Calculated properties

[r2SCAN+rVV10 with HSE06 band edges] beta-GaS (P63/mmc), F on S's site: ZPL (h⁺ capture at q = 0) = 1.21 eV, reorganisation energy λ for hole capture by a centre of charge 0 = 0.60 eV, mean phonon energy Eph for capture of a hole by the 0 charge state = 24 meV, lower bound on the electron–phonon coupling strength (Huang–Rhys S) for hole capture at defect charge 0 = 24.6, classical hole capture barrier (q = 0) = 0.16 eV, vertical emission energy for radiative hole capture by the 0 state = 0.62 eV
[r2SCAN with HSE06 band edges] double perovskite La₂MgPtO₆, v_La (remark: further charges may be stable): ZPL of the conduction-band-to-defect transition (initial charge state -2) = 2.84 eV, E_rel (e⁻ capture at q = -2) = 0.78 eV, average phonon energy ⟨ħω⟩ for electron trapping at a defect of charge -2 = 63 meV, HR factor S, lower limit (e⁻ capture, charge state -2) = 12.3, classical activation energy for non-radiative electron capture by a centre of charge -2 = 1.38 eV, PL peak position for radiative electron capture by the -2 charge state = 2.07 eV